Computed values

When CaNi3Al2 intermetallic (space group P6/mmm) is calculated with r2SCAN, the optical dielectric constant (real part, 633 nm) is -10 and the imaginary part of the dielectric function at 633 nm is 8.5.
We ran r2SCAN on ZrTi5Ni6 intermetallic (space group Cmmm) and found that its ΔHf is -0.3 eV per atom.